Crystal, Space group, System, Theory, Calculated electronic band gap [eV]
NbW₃Se₈, Imm2, uniaxial strain ∥ [001]: -3%, optB88-vdW, 0.00